First-principles data

r2SCAN gives Au<sub>4</sub>Cu<sub>4</sub>Zn<sub>3</sub> (space group Immm) an unscreened Drude plasma energy of 7.96 eV, a smallest principal value of unscreened ħω_p of 7.41 eV, a −ε<sub>1</sub>/ε<sub>2</sub> at 633 nm of 2.9, a total solar absorptance of an opaque surface of 18 %, a T<sub>vis</sub> of a 10 nm film of 46 % and a spectral width of the hyperbolic regime of 0.00 eV.
r2SCAN predicts that CaNi<sub>6</sub>P<sub>4</sub> (space group P-6m2) has an unscreened Drude plasma energy of 3.54 eV, a smallest principal value of unscreened ħω_p of 3.32 eV, a lowest plasmon energy ħω_pl of 19.56 eV, a −ε<sub>1</sub>/ε<sub>2</sub> at 633 nm of 0.04, a total solar absorptance of an opaque surface of 46 % and a T<sub>vis</sub> of a 10 nm film of 36 %.
r2SCAN gives Ga<sub>6</sub>MgZn (space group P4/mmm) an unscreened Drude plasma energy of 9.50 eV, a smallest principal value of unscreened ħω_p of 9.17 eV, a lowest plasmon energy ħω_pl of 13.70 eV, a −ε<sub>1</sub>/ε<sub>2</sub> at 633 nm of 2.7, a total solar absorptance of an opaque surface of 9 % and a T<sub>vis</sub> of a 10 nm film of 9 %.
r²SCAN+rVV10 gives La<sub>3</sub>PTe<sub>2</sub> (space group C2/m) an unscreened Drude plasma energy of 3.25 eV, a smallest principal value of unscreened ħω_p of 2.77 eV, a lowest plasmon energy ħω_pl of 1.56 eV, a width of the transparency window above the plasmon of 0.00 eV, a total solar absorptance of an opaque surface of 61 % and a T<sub>vis</sub> of a 10 nm film of 72 %.